Calculated properties

At the N12 level, a (100) slab of CaLa2Ni2 in Cmmm (8.3 Å film) shows a DOS near EF (about ±0.2 eV) of 0.944 states/eV per atom.